Calculated properties

When Rh2YSi2 (I4/mmm) is calculated with r2SCAN, from the Fermi surface, the mean plasma frequency is 4.34 eV.
We ran DFT (r2SCAN) on ordered Cd0.75Zn0.25Se (P-43m) and found that its ion-clamped dielectric constant (r²SCAN) is 6.53.
We ran DFT (r2SCAN) on a neutral Al vacancy in LaAg2Al3 (P6/mmm) (Al-rich) and found that its defect formation enthalpy ΔH_f is 1.20 eV.
We ran BEEF-vdW, on RPBE's structures on the (10-11) surface plane of CoMn3Si4 (R3) and found that its adsorption energy ΔE_O calculated with the BEEF-vdW functional is -0.66 eV, its adsorption energy ΔE_N calculated with the BEEF-vdW functional is -0.10 eV and its E_ads(N) − E_ads(O) (BEEF-vdW) is 0.56 eV.
When Au3AgRb2I8 (C2/c) is calculated with r2SCAN+rVV10, the enthalpy of formation is -0.59 eV per atom.
We ran the study of doping limits (r2SCAN, against HSE06's band edges) on Sn2Sr5N6 (C2/c) and found that its p-type pinning level E_pin − E_VBM is 1.68 eV.
We ran DFT-PBEsol on ScNdSi (I4/mmm) and found that its atomic volume is 23.5 Å3/atom.
When Pt7Rh16Y (Cm) is calculated with DFT (r2SCAN), the calculated energy gap is 0.00 eV.
We ran DFT (r2SCAN) on Mo8TiCu15O32 (P1) and found that its atomic volume is 13.6 Å3/atom.
When Zn2SrO3 (Pnma) is calculated with DFT (r2SCAN), the ion-clamped dielectric constant (r²SCAN) is 3.95.
When Rb2TiP2 (Ibam) is calculated with hybrid DFT (HSE06), the calculated min. direct gap is 1.07 eV.
We ran r2SCAN+rVV10 on the (100) surface plane of D0a Ni3Ta (no spin) and found that its E_surf is 2.84 J/m^2.
We ran r2SCAN+U on the (111) surface plane of VScO3 (Ibca) (on: cation) (remark: with the H2O split) and found that its H2O adsorption energy (ΔE_ads) at a cationic metal or metalloid center is -1.84 eV and its E_ads(CO) − E_ads(H2O) on a metal or metalloid ion is 1.16 eV.
We ran DFT (r2SCAN) on Pd2Ag (I4/mmm) and found that its magnetic moment is 0.00 μ_B/atom.
When Fe3Sn4 (C2/m) is calculated with DFT (r2SCAN), the maximum magnetic moment on an individual atom is 2.66 μB, the μ_0M_s is 0.00 T, the absolute spin polarisation at the Fermi level is 0.00 % and the E(lowest non-FM order) − E(FM) is -19 meV per magnetic atom.
When Bi2RhMnSb (Cmmm) is calculated with r2SCAN+rVV10, the atomic volume is 24.2 Å3/atom.